Calculated properties

According to optB88-vdW//rev-vdW-DF2, NiCl2* → NiCl* + Cl* on the Ni-terminated (100) surface of δ-Ni2Si (b < a < c setting) with 7.6 CH3/nm² preadsorbed (slab cell with a surface area of 1.05 nm²) (remark: the same calculation in rev-vdW-DF2 missed its lab check on clean surfaces' barriers; the surface itself rearranges; the layer rearranges into a higher form than its reference, and a lower one may exist; the saddle has no imaginary mode on a rigid slab; the search may have missed a lower arrangement of the layer) has a reverse activation energy relative to the separately adsorbed products of 1.08 eV.